Computed values

compound & space group & system & method & result \\
\hline
La2SnO & - & (001) film, about 9 Å thick (on the ordered crystal's own axes), with Pr for the outermost La & DFT-PBEsol & vacuum work function 3.35 eV \\
InAlSe$_{2}$ & C2/c, no. 15 & (100) facet, 12.0 Å slab & DFT-r2SCAN & mean NN distance 2.531 angstrom; geometric slab thickness excluding atomic radii 10.56 angstrom; minimum interatomic distance 2.397 angstrom \\
Y$_{3}$Cu$_{2}$Ga$_{9}$ & C2/m, no. 12 & - & r2SCAN+D3(BJ)-ATM & density of states within about 0.4 eV of the Fermi energy 0.314 states/eV per atom \\
alpha-quartz germanium oxide & - & (10-11) facet, 6.9 Å slab & DFT-r2SCAN & valence band maximum below the vacuum level 7.99 eV \\
La4CuZn & P4/mmm & (110) surface, 7.9 Å film & r2SCAN+SOC & density of states within about 0.2 eV of the Fermi energy 1.008 states/eV per atom \\
NbW$_{3}$ & Fm-3m, no. 225 & (110) facet, 9.0 Å slab & HSE12s+SOC & computed bandgap 0.00 eV \\
CdIn$_{4}$Sb$_{4}$S & R3m, no. 160 & - & SevenNet-0 (machine-learned potential) & lowest zone-center optical phonon frequency (negative if imaginary) 22.23 cm⁻¹ \\
InSnBi & F-43m, no. 216 & - & DFT-r2SCAN & average volume per atom 33.7 A^3/atom \\
Ag$_{3}$AuSe$_{2}$ & R32, no. 155 & (10-10) facet, 8.4 Å slab & DFT-PBEsol & mean NN distance 2.552 angstrom; geometric slab thickness excluding atomic radii 7.101 angstrom; minimum interatomic distance 2.442 angstrom \\
Zr$_{2}$TiRh$_{3}$ & Immm, no. 71 & (001) facet, 21.9 Å slab & DFT (LDA) & vacuum work function 4.06 eV \\
Sn$_{3}$Si$_{4}$Ge$_{7}$ & R3, no. 146 & carbon-on-germanium substitution ($\mathrm{C_{Ge}}$) (site 2 of 3), sublattice concentration 1/14 & DFT-HSE06 & substitutional energy 2.25 eV \\
Mn6Ga5Al & Cmmm & (010) surface, 17.1 Å film & DFT-r2SCAN & surface energy σ 1.23 J m-2 \\